| compound | space group | system | theory | remark | result |
|---|---|---|---|---|---|
| Au1 Nb1 Zr2 | P4/mmm, no. 123 | - | SCAN | - | E_form -0.41 eV per atom |
| Cu2 Ta3 | I4/mmm, no. 139 | same cell size and shape as V₃Cu₂ | mBEEF | - | electronic density of states near the Fermi level (within about 0.2 eV) 0.504 states/eV per atom |
| ordered Ba₃Si₀.₅Ge₀.₅O | Imm2, no. 44 | at p = 2 GPa | HSE06 | - | computed lowest direct bandgap 0.273 eV |
| Ca1 F6 Mg1 Rb2 | Fm-3m, no. 225 | - | HSE06 | - | computed lowest direct bandgap 9.222 eV |
| F2 O6 P2 Te1 | P-3, no. 147 | - | SevenNet-0+D3(BJ) (machine-learned potential) | - | Voigt–Reuss–Hill shear modulus 7.96 GPa; E_VRH 19.71 GPa; second-order elastic constant C11 32.96 GPa; second-order elastic constant C12 4.56 GPa; second-order elastic constant C13 8.42 GPa; second-order elastic constant C33 12.89 GPa |
| ordered CdS₀.₇₅Se₀.₂₅ | I4/mmm, no. 139 | - | r2SCAN+SOC | - | computed band gap 0.38 eV |
| Ba2 F1 O3 Sc1 | P4/nmm, no. 129 | [001] axis strained uniaxially by -0.8% | PET-OMat-S (machine-learned potential) | without LO-TO splitting | top zone-centre optical mode 582 cm-1 |
| ordered AgInSe₁.₅Te₀.₅ | C2, no. 5 | - | HISS | - | computed lowest direct bandgap 1.271 eV |
| C3 Ge2 Mo1 | P3m1, no. 156 | - | PBEsol | - | second-order elastic constant C33 418.3 GPa; second-order elastic constant C44 85.27 GPa; νH 0.268; polycrystalline longitudinal sound velocity 7.349 km/s; isotropic aggregate VS 4.137 km/s; θD^el 595.5 K |
| In1 N6 Sc4 Y1 | P-3m1, no. 164 | - | PET-OMAD-S (machine-learned potential) | - | E_form -1.65 eV per atom |
| Ge1 Pd1 | P2₁3, no. 198 | at p = 15 GPa | r2SCAN | - | electronic density of states near the Fermi level (within about 0.2 eV) 0.277 states/eV per atom |
| Al2 Cu1 Sc3 | P4/mmm, no. 123 | - | PBEsol | - | lowest zone-center optical phonon frequency (negative if imaginary) 99.34 cm-1 |